r²SCAN run on Na4CoO3 (space group Cc) finished: net spin moment = 0.0 μ_B/atom